Simulation summary

lithium gold phosphide Li₂AuP (Cmcm, orthorhombic) by DFT-r2SCAN => energy of formation -0.64 eV per atom